DFT results

* LiTa3N4 (Pmma), (101) surface: DFT-r2SCAN specific surface energy 2.34 J/m²